Calculated properties

* amorphous InGaZnO4 cooled from the melt at 270 K/ps, O atom (bonded to 1 In, 1 Ga and 2 Zn; to 1 In, 1 Ga and 1 Zn without the defect; 3.09 Å from the defect) at interstitial H (charge -1; as H on metal; nearest metals Ga at 1.6 Å, Ga at 2.0 Å, In at 2.6 Å, Zn at 3.5 Å and Zn at 3.5 Å): LAK on r2SCAN geometries (remark: such values missed their lab check; a learned potential made the glass; usually not the lowest form at this charge) quadrupole coupling C_Q of ¹⁷O 2.05 MHz
* amorphous InGaO_x (In/Ga = 3/1), O atom (bonded to 1 In and 2 Ga; 3.42 Å from the defect) at an O vacancy holding two H (charge +2; as one H on metal and a hydroxyl; the missing O was bonded to 1 In and 2 Ga; nearest metals Ga at 1.7 Å, Ga at 2.2 Å, In at 2.4 Å, In at 3.2 Å and Ga at 3.4 Å): DFT-r2SCAN (remark: such values missed their lab check; a learned potential made the glass; includes a lasting rearrangement of the glass) quadrupole coupling C_Q of ¹⁷O 6.10 MHz, field-gradient asymmetry η 0.31